DFT results

PBEsol+DMFT run on CoFe4Ge2Ir (space group P-4m2), point defect Si(Ge), 1 in 8 finished: highest long-lived on-site d-electron moment in the paramagnetic (PM) phase = 2.546 μ_B, max. d-shell μ_inst = 2.748 μ_B
PBEsol+DMFT run on In3Mg2S8V (space group R-3m) finished: highest long-lived on-site d-electron moment in the paramagnetic (PM) phase = 2.096 μ_B, max. d-shell μ_inst = 2.397 μ_B
PBEsol+DMFT run on Co2GdSi2 (space group I4/mmm) finished: highest long-lived on-site d-electron moment in the paramagnetic (PM) phase = 0.134 μ_B, max. d-shell μ_inst = 1.376 μ_B
PBEsol+DMFT run on BiMnO5V (space group P1), point defect Ag(Mn), 1 in 4 finished: highest long-lived on-site d-electron moment in the paramagnetic (PM) phase = 4.817 μ_B, max. d-shell μ_inst = 4.836 μ_B